{"formula": "BaTaN2(001) surface", "sg": "P4/nmm, No. 129", "xc": "PET-MAD, on structures that it relaxed and DFT didn't", "remark": "on (001), N next to Ba, H to N", "MLIP energy of adjacent coadsorbed NH3 fragments (MLIP-relaxed structures) [eV]": -0.48}
{"formula": "La2BiN(100) surface", "sg": "P4/nmm, No. 129", "xc": "PET-MAD, on structures that it relaxed and DFT didn't", "remark": "on (100), N next to La, H to N", "MLIP energy of adjacent coadsorbed NH3 fragments (MLIP-relaxed structures) [eV]": -1.88}